MnPt2Cu6(100) in C2/m, no. 12, 5.3 Å film | DFT (r2SCAN) (remark: not the ground state) | net moment 0.52 μB/atom